Simulation summary

When the C_Si substitutional defect at the coincidence-site-lattice interface of Si-terminated CoSi2(111) and Ti(0001) (A = 0.86 nm² per solute, coincidence lattice of 7:12 surface meshes, azimuthal rotation 10.9°, Ti strained by -2.2% and -2.2%) is calculated with r2SCAN (remark: this method missed its lab check; an idealized interface, with no sites tried inside the Ti; the partner has distorted; the fracture surfaces are metastable; the host has moments that may be an artifact; the interface was relaxed in a higher electronic state; a lower, rearranged form isn't counted; the conductor would break within itself first), the Rice-Wang change in the work of separation per solute atom (negative if embrittling) (solute on the CoSi2 fracture surface) is 1.78 eV and the change in the work of separation per area (solute on the CoSi2 fracture surface) is 0.33 J/m².

We ran RPBE on Si-doped Σ9 (114)[1-10] symmetric tilt grain boundary in bcc Mo (one segregated atom for every 0.84 nm² of boundary) (remark: only its sign in r2SCAN was checked against measurements) and found that its Rice-Wang change in the work of separation per solute atom (negative if embrittling) (solute left where the cleavage finds it) is -0.43 eV.

When hcp-Ru STGB (10-11)[1-210] with Sn solute (one segregated atom for every 0.66 nm² of boundary) is calculated with PBEsol (remark: only its sign in r2SCAN was checked against measurements), the Rice-Wang change in the work of separation per solute atom (negative if embrittling) (solute left where the cleavage finds it) is -2.08 eV.

We ran RPBE on interstitial B at the metastable form of the coincidence interface of Si-terminated NiSi2(111) with O-terminated α-quartz SiO2(0001) (interfacial solute density of one atom per 0.88 nm², 7:4 surface cells in coincidence at 19.1°, SiO2 side strained by 2.4% and 2.4%) (remark: the same calculation in r2SCAN missed its lab check; an idealized interface, with no sites tried inside the SiO2; the partner has distorted; the clean interface may be only metastable; the conductor would break within itself first; the fracture surfaces are metastable; the bare oxygen-rich face may have a lower form) and found that its Rice-Wang change in the work of separation per solute atom (negative if embrittling) (solute on the NiSi2 fracture surface) is -0.10 eV.

We ran PBEsol on MoSi2 (C11b), (112)[1-10] symmetric tilt GB, Cl on Si site (one segregated atom for every 0.82 nm² of boundary) (remark: not checked against measurements) and found that its Rice-Wang change in the work of separation per solute atom (negative if embrittling) (solute at its most stable site on either fracture surface) is -3.54 eV.

We ran r2SCAN on Al dopant at the fcc-Cu Σ7(111) twist GB (one segregated atom for every 1.16 nm² of boundary) (remark: only its sign was checked against measurements) and found that its Rice-Wang change in the work of separation per solute atom (negative if embrittling) (solute at its most stable site on either fracture surface) is -0.11 eV and its change in the work of separation per area (solute at its most stable site on either fracture surface) is -0.02 J/m².

We ran RPBE on O interstitial at the Σ5 (310)[001] symmetric tilt grain boundary in CsCl-type RuAl (one segregated atom for every 0.84 nm² of boundary) (remark: not checked against measurements) and found that its Rice-Wang change in the work of separation per solute atom (negative if embrittling) (solute left where the cleavage finds it) is -0.66 eV.

When W on the Ni site at the (110) twin boundary in MnP-type NiSi (one segregated atom for every 0.68 nm² of boundary) is calculated with PBEsol (remark: not checked against measurements; the fracture surfaces are metastable), the Rice-Wang change in the work of separation per solute atom (negative if embrittling) (solute at its most stable site on either fracture surface) is 0.01 eV.

When Zn at the coincidence-lattice interface between Cu(111) and Si-terminated 3C-SiC(111) (interfacial solute density of one atom per 0.72 nm², 13:9 surface cells in coincidence at 13.9°, SiC side strained by -1.4% and -1.4%) is calculated with r2SCAN (remark: this method missed its lab check; an idealized interface, with no sites tried inside the SiC; the conductor would break within itself first), the Rice-Wang change in the work of separation per solute atom (negative if embrittling) (solute on the Cu fracture surface) is -0.25 eV and the change in the work of separation per area (solute on the Cu fracture surface) is -0.06 J/m².

We ran r2SCAN on Mn at the Σ5 (310)[001] symmetric tilt grain boundary in fcc Ir (one solute atom per 0.94 nm²) (remark: only its sign was checked against measurements) and found that its Rice-Wang change in the work of separation per solute atom (negative if embrittling) (solute at its most stable site on either fracture surface) is -0.64 eV and its change in the work of separation per area (solute at its most stable site on either fracture surface) is -0.11 J/m².

We ran PBEsol on Co at the coincidence interface of Ir(111) with N-terminated TiN(111) (one solute atom per 1.02 nm², matched at 16:13 surface cells, rotated by 13.9°, TiN strained by 0.8% and 0.8%) (remark: the same calculation in r2SCAN missed its lab check; an idealized interface, with no sites tried inside the TiN) and found that its Rice-Wang change in the work of separation per solute atom (negative if embrittling) (solute on the TiN fracture surface) is 0.30 eV.

When interstitial O at the coincidence interface of Si-terminated CoSi2(111) with β-Si3N4(0001) (interfacial solute density of one atom per 0.49 nm², 4:1 surface cells in coincidence at 0°, Si3N4 side strained by -1.2% and -1.2%) is calculated with RPBE (remark: the same calculation in r2SCAN missed its lab check; an idealized interface, with no sites tried inside the Si3N4; the fracture surfaces are metastable; includes a transfer of charge that parted faces wouldn't have), the Rice-Wang change in the work of separation per solute atom (negative if embrittling) (solute on the Si3N4 fracture surface) is 1.91 eV.

We ran r2SCAN on P substitution for Sc at the coincidence-lattice interface between Al3Sc(111) and O-terminated α-quartz SiO2(0001) (interfacial solute density of one atom per 0.87 nm², 3:4 surface cells in coincidence at 30°, SiO2 side strained by 1.7% and 1.7%) (remark: this method missed its lab check; an idealized interface, with no sites tried inside the SiO2; the partner has distorted; a lower structure may exist; the conductor would break within itself first; the fracture surfaces are metastable; the bare oxygen-rich face may have a lower form) and found that its Rice-Wang change in the work of separation per solute atom (negative if embrittling) (solute on the Al3Sc fracture surface) is -0.14 eV and its change in the work of separation per area (solute on the Al3Sc fracture surface) is -0.03 J/m².

When the Cl_Si substitutional defect at the (131) twin boundary in C54-type TiSi2 (boundary solute density of one atom per 0.73 nm², a, b and c assigned from shortest to longest axis) is calculated with PBEsol (remark: not checked against measurements), the Rice-Wang change in the work of separation per solute atom (negative if embrittling) (solute at its most stable site on either fracture surface) is -2.90 eV.

We ran RPBE on Ti substituting for Al at the Σ3 (112)[1-10] symmetric tilt grain boundary in CsCl-type IrAl (one solute atom per 0.88 nm²) (remark: not checked against measurements) and found that its Rice-Wang change in the work of separation per solute atom (negative if embrittling) (solute left where the cleavage finds it) is 0.35 eV.

When interfacial O in the Mo(110)/Al2O3(0001) coincidence interface (alpha polymorph of Al2O3, Al-terminated) (interfacial solute density of one atom per 0.77 nm², 11:4 surface cells in coincidence at 7.1°, Al2O3 side strained by 2.4% and -3.9%) is calculated with PBEsol (remark: the same calculation in r2SCAN missed its lab check; an idealized interface, with no sites tried inside the Al2O3; the cell's two interfaces act on each other across the thin layer), the Rice-Wang change in the work of separation per solute atom (negative if embrittling) (solute on the Al2O3 fracture surface) is 4.69 eV.

When Mg substituting for Al at the (112)[1-10] symmetric tilt grain boundary in θ-CuAl2 (one solute atom per 0.83 nm²) is calculated with r2SCAN (remark: not checked against measurements; the fracture surfaces are metastable), the Rice-Wang change in the work of separation per solute atom (negative if embrittling) (solute left where the cleavage finds it) is 0.33 eV, the change in the work of separation per area (solute left where the cleavage finds it) is 0.06 J/m² and the free-surface segregation energy from a substitutional site in bulk CuAl2 (negative if bound) (solute left where the cleavage finds it) is -0.04 eV.

When interstitial H at the coincidence interface of IrAl(110) with Ta-terminated WC-type TaN(0001) (interfacial solute density of one atom per 1.14 nm², 9:16 surface cells in coincidence at 5.9°, TaN side strained by -0.4% and -4.2%) is calculated with r2SCAN (remark: this method missed its lab check; an idealized interface, with no sites tried inside the TaN; the host has moments that may be an artifact; the conductor would break within itself first), the Rice-Wang change in the work of separation per solute atom (negative if embrittling) (solute on the IrAl fracture surface) is -0.81 eV and the change in the work of separation per area (solute on the IrAl fracture surface) is -0.11 J/m².

We ran RPBE on Mn at the coherent interface of Rh(111) with Ru(0001) (one solute atom per 0.75 nm², matched at 1:1 surface cells, rotated by 0°, Ru strained by -0.6% and -0.6%) (remark: the same calculation in r2SCAN missed its lab check; an idealized interface, with no sites tried inside the Ru; the conductor would break within itself first) and found that its Rice-Wang change in the work of separation per solute atom (negative if embrittling) (solute on the Rh fracture surface) is -0.10 eV.

When interstitial N at the metastable form of the coincidence interface of tetragonal MoSi2(110) with O-terminated α-quartz SiO2(0001) (interfacial solute density of one atom per 1.59 nm², 9:7 surface cells in coincidence at 19°, SiO2 side strained by 4.4% and 4%) is calculated with r2SCAN (remark: this method missed its lab check; an idealized interface, with no sites tried inside the SiO2; the partner has distorted; the clean interface may be only metastable; may not be fully relaxed; the host has moments that may be an artifact; the conductor would break within itself first; the fracture surfaces are metastable; the bare oxygen-rich face may have a lower form), the Rice-Wang change in the work of separation per solute atom (negative if embrittling) (solute on the MoSi2 fracture surface) is 0.65 eV and the change in the work of separation per area (solute on the MoSi2 fracture surface) is 0.07 J/m².

When Cl occupying Al sites at the coincidence-lattice interface of RuAl(110) against N-terminated TiN(111) (interfacial solute density of one atom per 1.64 nm², 13:21 surface cells in coincidence at 11.3°, TiN side strained by 1.7% and -1.2%) is calculated with PBEsol (remark: the same calculation in r2SCAN missed its lab check; an idealized interface, with no sites tried inside the TiN), the Rice-Wang change in the work of separation per solute atom (negative if embrittling) (solute on the TiN fracture surface) is -0.80 eV.

We ran RPBE on Cl substituting for Al at the Σ3 (111)[1-10] symmetric tilt grain boundary in CsCl-type RhAl (one solute atom per 0.61 nm²) (remark: not checked against measurements; the fracture surfaces are metastable) and found that its Rice-Wang change in the work of separation per solute atom (negative if embrittling) (solute at its most stable site on either fracture surface) is -3.49 eV.

We ran RPBE on Ag solute atom at the [001] symmetric tilt Σ5 (210) grain boundary in face-centred cubic Rh (one segregated atom for every 0.81 nm² of boundary) (remark: only its sign in r2SCAN was checked against measurements) and found that its Rice-Wang change in the work of separation per solute atom (negative if embrittling) (solute at its most stable site on either fracture surface) is -0.89 eV.

We ran r2SCAN on interstitial O at the coincidence interface of tetragonal MoSi2(110) with Ti(0001) (A = 0.71 nm² per solute, coincidence lattice of 4:9 surface meshes, azimuthal rotation 0.1°, Ti strained by 2.8% and 2.5%) (remark: this method missed its lab check; an idealized interface, with no sites tried inside the Ti; the conductor would break within itself first) and found that its Rice-Wang change in the work of separation per solute atom (negative if embrittling) (solute on the MoSi2 fracture surface) is 1.23 eV and its change in the work of separation per area (solute on the MoSi2 fracture surface) is 0.28 J/m².